Calculated properties

zinc-blende AlAs in No. 216, O(As)-Si(Al), charge +1, C3v symmetry; HSE06 at r2SCAN's lattice; average O–Al bond length (3 bonds of the defect O, 64-site supercell, single k-point): 1.915 Å; average Si–As bond length (3 bonds of the defect Si, 64-site supercell, single k-point): 2.369 Å